* L12 HfIr3, Vac(Hf)⁰ center, Hf-rich environment, 32 atoms per supercell: MACE-MPA-0 (machine-learned potential) formation energy E_f 5.71 eV
* tetragonal STaTe (space group I-4m2), Vac(Te)⁰ center, 24-atom supercell, referenced to the pure elements: DFT-PBE (remark: doubtful: it includes the strain energy of another functional's geometry) formation energy E_f 1.08 eV
* SrZrPd2Sb2 (space group R3m), neutral Sb interstitial, 24-atom cell, from the pure elements: DFT-PBEsol formation energy E_f 2.53 eV
* tetragonal MgNbO6Ta (space group P42nm), Ta(Nb)⁰ center, 36-atom supercell, referenced to the pure elements: SevenNet-l3i5 (machine-learned potential) formation energy E_f -1.18 eV
* BaTiO3 (space group Pm), neutral Ti vacancy, 30-atom cell, from the pure elements: DFT-r2SCAN (remark: doubtful: it includes the strain energy of another functional's geometry) formation energy E_f 15.33 eV
* orthorhombic C3HfTa2 (space group Immm), Vac(Hf)⁰ center, 30-atom supercell, referenced to the pure elements: DFT-r2SCAN formation energy E_f 5.34 eV
* hexagonal Al5Co2 (space group P63/mmc), Vac(Al)⁰ center (next to 6 Al and 6 Co), Al-rich environment, 28 atoms per supercell: AM05 (remark: doubtful: it includes the strain energy of another functional's geometry) formation energy E_f 2.58 eV
* tetragonal S2ScSi2V (space group P4mm), Va(V)⁰ center, 24-atom supercell, referenced to the pure elements: revPBE (remark: doubtful: it includes the strain energy of another functional's geometry) formation energy E_f 2.08 eV
* trigonal RuSiW (space group P31m), Vac(W)⁰ center, 27-atom supercell, referenced to the pure elements: rev-vdW-DF2 (remark: doubtful: it includes the strain energy of another functional's geometry) formation energy E_f 1.27 eV
* orthorhombic AlGa5Ru6 (space group Pmmm), Vac(Ru)⁰ center (next to 8 Ga), 24-atom supercell, referenced to the pure elements: PET-OMAD-S (machine-learned potential) formation energy E_f 0.23 eV
* tetragonal thallium iodide (space group I4/mmm), I(i)⁰ center, I-rich chemical potentials, 32 atoms per supercell, biaxial ε∥ = +1% in (001): DFT-PBE formation energy E_f 1.09 eV
* rhombohedral CHf2N4Ti3 (space group R-3m), Hf(Ti)⁰ center (site 1 of 2), 40-atom supercell, referenced to the pure elements: DFT-PBEsol formation energy E_f 0.01 eV
* orthorhombic InN3ScY (space group Imm2), Sc(Y)⁰ center, 30-atom supercell, referenced to the pure elements: DFT-PBE (remark: doubtful: it includes the strain energy of another functional's geometry) formation energy E_f -0.58 eV
* phenacite-type germanium nitride, Vac(N)⁰ center (site 2 of 2), Ge-rich environment, 28 atoms per supercell: DFT (LDA) formation energy E_f 2.70 eV
* trigonal ordered Si0.5Ge0.25Sn0.25 (space group P3m1), Si(Ge)⁰ center, 36-atom supercell, referenced to the pure elements: PET-OMAD-S (machine-learned potential) formation energy E_f 0.11 eV
* orthorhombic MoO9Re2 (space group Cmmm), Vac(O)⁰ center (site 3 of 4), 24-atom supercell, referenced to the pure elements: DFT-PBE (remark: doubtful: it includes the strain energy of another functional's geometry) formation energy E_f 3.49 eV
* CaF2-type cobalt disilicide, Vac(Si)⁰ center, Co-rich environment, 24 atoms per supercell: TPSS (remark: doubtful: it includes the strain energy of another functional's geometry) formation energy E_f 2.05 eV
* tetragonal BrIKRb (space group P4/mmm), Vac(Br)⁰ center, 32-atom supercell, referenced to the pure elements: DFT-PBEsol formation energy E_f 4.03 eV
* hexagonal CdPt2Sn (space group P-6m2), Sn(Cd)⁰ center, 32-atom supercell, referenced to the pure elements: DFT-PBE formation energy E_f -0.89 eV
* trigonal GaInPSb (space group P3m1), O(i)⁰ center, 36-atom supercell, referenced to the pure elements: MACE-MPA-0 (machine-learned potential) formation energy E_f -2.58 eV
* rhombohedral ordered AlP0.5Sb0.5 (space group R3m), P(Al)⁰ center (next to 1 P and 3 Sb), 28-atom supercell, referenced to the pure elements: DFT-PBEsol formation energy E_f 1.65 eV
* Sr2TiSnO6 (space group I4/m), neutral Sr vacancy, 30-atom cell, from the pure elements: DFT-PBEsol formation energy E_f 9.08 eV
* rhombohedral BiSbSnTe4 (space group R3m), Sb(Sn)⁰ center, 28-atom supercell, referenced to the pure elements: PET-OMat-S (machine-learned potential) (remark: doubtful: it includes the strain energy of another functional's geometry) formation energy E_f 0.68 eV
* hexagonal gallium nitride, N(i)⁰ center, N-rich environment, 36 atoms per supercell: DFT-r2SCAN (remark: doubtful: it includes the strain energy of another functional's geometry) formation energy E_f 4.90 eV